First-principles data

* PtCl(CO)2 + SiCl4 abstraction channel of the gas-phase PtCl2(CO)2 + SiCl3 reaction: transition-state theory with Eckart tunneling on r2SCAN-D4//ωB97X-D3(BJ) (remark: not checked against measurements; overstated, as the saddle lies below the reactants; strong spin-orbit coupling is left out) log10 of the rate constant in cm³ molecule⁻¹ s⁻¹ (100 °C, high-pressure limit) -11.4, log10 of the rate constant in cm³ molecule⁻¹ s⁻¹ (200 °C, high-pressure limit) -12.2, log10 of the rate constant in cm³ molecule⁻¹ s⁻¹ (300 °C, high-pressure limit) -12.7, log10 of the rate constant in cm³ molecule⁻¹ s⁻¹ (400 °C, high-pressure limit) -13.0
* gaseous SnCl3(NCO), name: trichloro(isocyanato)tin: ωB97M-V without VV10//ωB97X-D3(BJ) dipole moment 0.91 D